Computed values

bare monoclinic HfO2(001) substrate, ordered monolayer of the phosphonic acid C6H7O3P (R-PO(OH)2 → RPO3H* + H*, R = phenyl, H* on a surface anion) by r²SCAN+rVV10 on rev-vdW-DF2 geometries (remark: this kind of calculation missed its lab check; at one density or more, includes a rearrangement of the surface; at one density or more, protons moved, so the layer isn't quite the equation's product) -> surface coverage giving the lowest energy per molecule, out of 2.53 and 3.79 2.53 molecules/nm²
bare Cu(111), ordered monolayer of the amine C10H6F17N (R-NH2 → RNH2*, R = 1H,1H,2H,2H-perfluorodecyl) by BEEF-vdW on rev-vdW-DF2 geometries (remark: this kind of calculation missed its lab check) -> surface density that minimises the energy per adsorbed molecule (2.6, 3.04 and 3.64 compared) 3.04 molecules/nm²
Al2O3(0001) (α phase, clean surface), ordered monolayer of the phosphonic acid C12H27O3P (R-PO(OH)2 → RPO3H* + H*, R = dodecyl, H* on a surface anion) by BEEF-vdW on rev-vdW-DF2 geometries (remark: this kind of calculation missed its lab check; at one density or more, protons moved, so the layer isn't quite the equation's product; at one density or more, includes a rearrangement of the surface) -> surface density that minimises the energy per adsorbed molecule (2.56, 3.41 and 5.11 compared) 2.56 molecules/nm²
bare monoclinic WO3(001), ordered monolayer of the carboxylic acid C3H6O2 (R-COOH → RCOO* + H*, R = ethyl, H* on a surface anion) by rev-vdW-DF2 (remark: this kind of calculation missed its lab check; at one density or more, protons moved, so the layer isn't quite the equation's product) -> surface coverage giving the lowest energy per molecule, out of 1.84 and 3.69 3.69 molecules/nm²
bare Mo(110) substrate, ordered monolayer of the carboxylic acid C5H10O2 (R-COOH → RCOO* + ½ H2, R = butyl) by BEEF-vdW on rev-vdW-DF2 geometries (remark: this kind of calculation missed its lab check; at one density or more, a carboxylate has bent over, and binds through its carbon too) -> surface density that minimises the energy per adsorbed molecule (3.58, 4.09 and 4.77 compared) 3.58 molecules/nm²
bare TiN(100), ordered monolayer of the thiol C4H10S (R-SH → RS* + ½ H2, R = butyl) by optB88-vdW on rev-vdW-DF2 geometries (remark: this kind of calculation missed its lab check) -> surface density that minimises the energy per adsorbed molecule (3.2, 3.74 and 4.48 compared) 3.20 molecules/nm²
bare anatase TiO2(101), ordered monolayer of the thiol C12H23F3S (R-SH → RS* + H*, R = 12,12,12-trifluorododecyl, H* on a surface anion) by r²SCAN+rVV10 on rev-vdW-DF2 geometries (remark: this kind of calculation missed its lab check; at one density or more, protons moved, so the layer isn't quite the equation's product) -> surface density that minimises the energy per adsorbed molecule (2.58, 3.45 and 3.88 compared) 2.58 molecules/nm²
bare W(110) substrate, ordered monolayer of the phosphonic acid C2H7O3P (R-PO(OH)2 → RPO3H* + ½ H2, R = ethyl) by BEEF-vdW on rev-vdW-DF2 geometries (remark: this kind of calculation missed its lab check) -> surface density that minimises the energy per adsorbed molecule (3.54, 4.04 and 4.72 compared) 3.54 molecules/nm²